1. In₇P₂As₂Sb₃ (Cm, no. 8), bismuth replacing arsenic (Bi_As) (site 2 of 2), 1 in 6: DFT (LDA) (remark: doubtful: it includes the strain energy of another functional's geometry) substitution energy 0.54 eV
2. W₂SSe₃ (P3m1, no. 156), molybdenum replacing tungsten (Mo_W) (site 4 of 4), 1 in 12: DFT-r2SCAN (remark: doubtful: it includes the strain energy of another functional's geometry) substitution energy -0.42 eV
3. Na₂PdH₄ (I4/mmm, no. 139), silver replacing palladium (Ag_Pd), 1 in 4: DFT-r2SCAN substitution energy 2.54 eV
4. RhPd₆Ni (P4/mmm, no. 123), cobalt replacing rhodium (Co_Rh), 1 in 4: DFT-PBEsol substitution energy -0.17 eV
5. SrMg₄La₅ (P4/mmm, no. 123), zirconium replacing lanthanum (Zr_La) (8-fold site), 1 in 20: DFT-r2SCAN (remark: doubtful) substitution energy 0.82 eV
6. Fe₅Si (P4/mmm, no. 123), lead replacing silicon (Pb_Si), 1 in 4: PET-OMat-S (machine-learned potential) substitution energy 3.95 eV
7. Y₂CN₂O₂ (P6₃/mmc, no. 194), aluminum replacing carbon (Al_C), 1 in 6: DFT-r2SCAN substitution energy 3.78 eV
8. Ta4V3Rh (P4/mmm), W substituting for Ta, 1 in 16: r2SCAN+SOC (remark: doubtful: it includes the strain energy of another functional's geometry) substitution energy 0.16 eV
9. WSnS2Te2 (Cm), Sb substituting for Te (9-fold site), 1 in 12: DFT-HSE06 (remark: doubtful: it includes the strain energy of another functional's geometry) substitution energy -0.20 eV
10. BaCu₂GeSe₄ (P3₁21, no. 152), lead replacing copper (Pb_Cu), 1 in 6: SevenNet-l3i5 (machine-learned potential) substitution energy 0.08 eV
11. Mg₇Sb (P6̄m2, no. 187), silver replacing magnesium (Ag_Mg) (site 2 of 3), 1 in 42: mBEEF (remark: doubtful: it includes the strain energy of another functional's geometry) substitution energy -0.34 eV
12. NbTe₅ (Cmcm, no. 63), antimony replacing niobium (Sb_Nb), 1 in 6: r2SCAN+D3(BJ) substitution energy 2.17 eV
13. orthorhombic GeS (Pnma), Bi substituting for Ge, 1 in 16: DFT (LDA) (remark: doubtful: it includes the strain energy of another functional's geometry) substitution energy 0.43 eV
14. TiMoC (R3m, no. 160), sulfur replacing carbon (S_C) (site 2 of 2), 1 in 8: WC (remark: doubtful: it includes the strain energy of another functional's geometry) substitution energy 0.48 eV
15. CaGa4O7 (C2/c), C substituting for O (site 1 of 4), 1 in 14: N12 substitution energy 7.77 eV
16. In₃GaSe₄ (R3m, no. 160), bismuth replacing selenium (Bi_Se) (site 3 of 4), 1 in 16: SOGGA11 (remark: doubtful: it includes the strain energy of another functional's geometry) substitution energy 2.16 eV
17. Hf4SnS7Se3 (P3m1), Bi substituting for Hf (site 3 of 4), 1 in 12: rVV10 substitution energy 4.61 eV
18. scheelite-type CaMoO₄ (I4₁/a, no. 88), germanium replacing oxygen (Ge_O), 1 in 16: DFT-r2SCAN (remark: doubtful: the cell isn't fully relaxed) substitution energy 7.56 eV
19. Pd₂BiTe₃ (P3̄m1, no. 164), selenium replacing tellurium (Se_Te), 1 in 18: DFT-PBEsol substitution energy 0.09 eV
20. Mg5ZnN4 (Pmmn), Si substituting for N (6-fold site), 1 in 16: DFT-PBEsol substitution energy 3.93 eV
21. triclinic BiTaO₄, lithium replacing bismuth (Li_Bi) (site 2 of 2), 1 in 4: DFT (LDA) (remark: doubtful: it includes the strain energy of another functional's geometry) substitution energy 1.77 eV
22. Ba₂LaTaO₆ (R3̄, no. 148), antimony replacing tantalum (Sb_Ta), 1 in 4: DFT-r2SCAN (remark: doubtful: two programs disagree under PBEsol) substitution energy 5.11 eV
23. Y2Co2Zn (P4/mbm), Li substituting for Zn, 1 in 6: PET-OMat-S (machine-learned potential) substitution energy 0.73 eV
24. BaSbAs (P2₁/m, no. 11), lanthanum replacing barium (La_Ba), 1 in 8: PET-OMat-S (machine-learned potential) substitution energy -0.38 eV
25. Mo₂VReS₈ (Cm, no. 8), antimony replacing sulfur (Sb_S) (site 6 of 8), 1 in 16: rVV10 substitution energy 0.70 eV
26. Ga₃Al₄P₂As₅ (I4̄m2, no. 119), silicon replacing aluminum (Si_Al) (next to 2 As and 2 P), 1 in 8: PET-OMat-S (machine-learned potential) substitution energy 1.44 eV
27. Zr₃Pt₂PdZn₃ (P31m, no. 157), mercury replacing zinc (Hg_Zn), 1 in 9: DFT-HSE06 substitution energy 0.37 eV
28. CaAgZn₄ (F4̄3m, no. 216), scandium replacing calcium (Sc_Ca), 1 in 4: r2SCAN+SOC (remark: doubtful) substitution energy -0.23 eV
29. Sc₄Rh₂PdZn (R3̄m, no. 166), tantalum replacing scandium (Ta_Sc) (next to 1 Pd, 4 Rh and 3 Zn), 1 in 16: DFT-PBEsol substitution energy 1.32 eV
30. PdCu₇ (Fm3̄m, no. 225), nickel replacing palladium (Ni_Pd), 1 in 4: MACE-MPA-0 (machine-learned potential) substitution energy 0.37 eV
31. HfPdTe4 (P-3m1), Cl substituting for Te (next to 3 Pd), 1 in 16: r2SCAN+SOC (remark: doubtful: it includes the strain energy of another functional's geometry) substitution energy -0.48 eV
32. L10 VIr (P4/mmm), Pb substituting for Ir, 1 in 16: r2SCAN+SOC substitution energy 2.20 eV